compound	system	theory	remark	result
reaction of H3PO4 with Ga(OH)F(H2O)–OGa(OH)2(H2O) (model compound for Ga2O3) that cleaves the Ga–O linkage in aqueous solution	3 extra explicit H2O, [etchant] = 1 M, incoming ligand coordinates to the metal first	PBE0-D3(BJ)/SMD//B3LYP-D4	this method missed its lab check; the change with temperature is unreliable; the metal has fewer neighbors than in many solids, so may react far more easily than its film; the metal may hold too few waters; ωB97M-V's barriers on metals are below measured ones; forms with a further bridge, which can be much lower, were left out	decadic logarithm of the Eyring–Polanyi rate per bond in s⁻¹ at 80 °C with etchant at 1 mol dm⁻³ 6.3; decadic logarithm of the Eyring–Polanyi rate per bond in s⁻¹ at 160 °C with etchant at 1 mol dm⁻³ 7.5
GaN (P63mc) with S on 1.39% of the N sites (6.1×10²⁰ cm⁻³)	periodic array of neutral dopants, at the undoped r2SCAN lattice, no spin-orbit coupling	DFT-r2SCAN	not checked against measurements	doping-induced valence band edge shift (aligned at the host cores) -0.023 eV; fraction of spectral weight preserved at the valence band edge 99 %; proportion of the VBM wavefunction residing on S 0.5 %; doping-induced conduction band edge shift (aligned at the host cores) -0.009 eV; spectral weight retained by the conduction band edge 99 %; atom-projected weight of S at the conduction band edge E_C 0.5 %
Al–ligand bond cleavage in Al(N(CH3)2)2* yielding Al(N(CH3)2)* and N(CH3)2* on the Al/Ni-terminated NiAl(110) slab	-	harmonic transition-state theory on RPBE//rev-vdW-DF2	-	log10 k_fwd (s⁻¹) at 200 °C 4.3; log10 k_fwd (s⁻¹) at 300 °C 5.9; log10 k_fwd (s⁻¹) at 400 °C 7.1; log10 of the reverse rate constant in s⁻¹ at 300 °C, per site at unit coverages 9.0
the gas-phase reaction Co2(CO)8 → Co2(CO)7 + CO	-	a collision-limit estimate on CCSD(T)//PBE0-D3(BJ) with Lindemann falloff	not checked against measurements; a large T1 diagnostic; a ground state's spin is unsure; the products need a change of spin	log10 of the upper limit to the rate constant in s⁻¹ at 300 °C in 100 Pa of N2 6.8
Si–N bond cleavage by OH⁻ at Si(NH2)2-NH in the Si(NH2)2NH(SiH2NH)2 ring (silicon nitride cluster model) in aqueous solution	3 extra explicit H2O, [etchant] = 1 M, associative pathway	LC-ωPBE-D3(BJ)/SMD//B3LYP-D4	this method missed its lab check; ωB97M-V's Si-N barriers are far below those from measured etch rates	Gibbs free energy barrier at 25 °C (largest rise from the reactants or any preceding minimum) 66.3 kJ mol⁻¹; decadic logarithm of the Eyring–Polanyi rate per bond in s⁻¹ at 25 °C with etchant at 1 mol dm⁻³ 1.2
near-interface Ga vacancy with added H in an amorphous SiO2/amorphous InGaZnO4 stack	2.6 Å from interface 1 on the amorphous InGaZnO4 side	DFT-r2SCAN	one site in one model; includes a wider rearrangement of the stack; not checked against measurements	binding energy (positive if bound) relative to interstitial H 6.0 Å into the amorphous InGaZnO4, Fermi level at mid-gap of amorphous InGaZnO4 0.88 eV; binding energy of H relative to interstitial H at 6.0 Å into the amorphous InGaZnO4, positive for bound, E_F at the a-InGaZnO4 CBM 0.88 eV
aqueous equilibrium [Al(H2O)6]³⁺ + C6H5O7³⁻ ⇌ [Al(C6H5O7)(H2O)3] + 3 H2O	ligand, in any protonation state: citrate	PBE0-D3(BJ)/SMD//B3LYP-D4 with no outer waters	the same calculation in ωB97M-V/SMD missed its lab check; the method's mean absolute error on like measurements is 8.8 log units	log10 K_assoc at T = 25 °C 36.7
gas-phase dissociative electron attachment e⁻ + n-C5H12 → CH3CH2CH2CH2CH2 + H⁻	parent molecule: pentane	CCSD(T)//ωB97X-D3(BJ)	not checked against measurements	minimum energy thermochemically required for the reaction at 0 K 3.58 eV
α-quartz silicon dioxide	C–Li complex (C_Si–Li_i), q = +1	DFT-r2SCAN	such values missed their lab check	O 1s ΔBE (initial state, defective minus perfect crystal, 2-atom average at 1.2 Å from the defect center) 1.90 eV; O 1s ΔBE (initial state, defective minus perfect crystal, 2-atom average at 2.3 Å from the defect center) 1.64 eV; Si 2p ΔBE (initial state, defective minus perfect crystal, 2-atom average at 2.8 Å from the defect center) 1.22 eV; oxygen 1s initial-state core-level shift (CLS) in binding energy with respect to the pristine crystal, for the one atom with the lower value among 2 inequivalent types 3.1 Å from the center of the defect 0.84 eV; average initial-state O 1s core-level shift (CLS, binding-energy scale) from pristine bulk for 2 atoms in the shell 3.1 Å from the defect center, higher in value of the shell's 2 environments 1.45 eV; silicon 2p initial-state chemical shift in binding energy, referenced to the perfect lattice and averaged over the 2 atoms in the lower-valued of 2 distinct sets lying 3.6 Å from the centre of the defect 0.90 eV
low-density amorphous InGaZnO4 (4.75 g/cm³)	O atom (bonded to 1 In, 1 Ga and 1 Zn at 1.84 to 2.09 Å) (the higher in coupling of 2 such), non-defective cell, melt-quench realization 2	DFT-r2SCAN	such values missed their lab check; a learned potential made the glass	¹⁷O QCC (C_Q) 4.38 MHz; asymmetry η_Q of the quadrupole coupling tensor 0.46
amorphous 4:2:3 indium-gallium-zinc oxide	In atom (with a share of the trapped electrons; neighbours O at 2.09, 2.20, 2.20 and 2.33 Å; nearest metal In at 2.75 Å; 2.15 Å from the defect) at an O vacancy holding one H (charge -1; as H on metal; the missing O was bonded to 3 In; nearest metals In at 1.7 Å, In at 2.1 Å, In at 2.3 Å, Ga at 3.0 Å and Zn at 3.1 Å)	LAK on r²SCAN geometries	such values missed their lab check, which had only other elements; a learned potential made the glass; it may ionize in a larger cell; metals trap two of the electrons, and in HSE06 such forms are almost never as stable as charge +1	nuclear quadrupole interaction constant C_Q(¹¹⁵In) -225 MHz; asymmetry η_Q of the quadrupole coupling tensor 0.38
gaseous TiCl(OMe)2	name: chlorodimethoxotitanium	CCSD(T)//ωB97X-D3(BJ)	not checked against measurements	AIE 7.27 eV; EA (vertical) 0.43 eV